First-principles data

EuIrAl₂ (Cmcm) was studied in r2SCAN, where its volumetric mass density equals 7.98 g cm⁻³, its cohesive energy Ec equals 4.90 eV per atom and its DOS at the Fermi level equals 0.65 per eV per atom.

Within r2SCAN, K₃Na₃As₂ (Pn3̄m) is found to have a volumetric mass density of 2.60 g cm⁻³, a decomposition energy ΔEd (compound minus competing phases) of 55 meV per atom and a cohesive energy Ec of 1.91 eV per atom.

Na₂ZnSn₂S₆ (C2) was studied in r2SCAN+rVV10, where its volumetric mass density equals 3.24 g cm⁻³, its decomposition energy ΔEd (compound minus competing phases) equals 164 meV per atom and its cohesive energy Ec equals 3.40 eV per atom. Experimentally, Na2ZnSn2S6 (orthorhombic, Fdd2) has a density of 3.231 g/cm³ (calculated from X-ray cell).

Li2AuGa (F-43m) was studied in PBE, where its volumetric mass density equals 7.68 g cm⁻³, its decomposition energy ΔEd (compound minus competing phases) equals -82 meV per atom, its cohesive energy Ec equals 2.74 eV per atom and its DOS at the Fermi level equals 0.30 per eV per atom.

Within r2SCAN+rVV10, Tm₂TeO₆ (R3̄) (no spin) is found to have a volumetric mass density of 6.60 g cm⁻³.

Within r2SCAN+U+rVV10, WOF₃ (C2) is found to have a volumetric mass density of 6.61 g cm⁻³ and a decomposition energy ΔEd (compound minus competing phases) of 90 meV per atom.

AcBC₂N₂ (P1̄) was studied in r2SCAN, where its volumetric mass density equals 5.24 g cm⁻³, its decomposition energy ΔEd (compound minus competing phases) equals 587 meV per atom and its cohesive energy Ec equals 6.16 eV per atom.

Within r2SCAN, Cu₅HgS₄ (C2) is found to have a volumetric mass density of 6.20 g cm⁻³, a cohesive energy Ec of 3.40 eV per atom and a DOS at the Fermi level of 0.328 per eV per atom.